1. monoclinic ZrO<sub>2</sub>, Ga<sub>Zr</sub>–N<sub>O</sub> complex, charge -1, spin 1/2, on the O site with 3 Zr at a mean 2.09 Å, about C1 symmetry, nucleus: Zr with 6 O at 2.04 to 2.27 Å and 1 N at 2.20 Å, 2.2 Å from the atom with the most spin: DD-PBE0 on HSE06 geometries (remark: this charge is never the stable one; the isotropic part is numerically unsure by about 3 MHz; the isotropic part lacks core polarization) ⁹¹Zr Fermi contact term A<sub>iso</sub> 14.9 MHz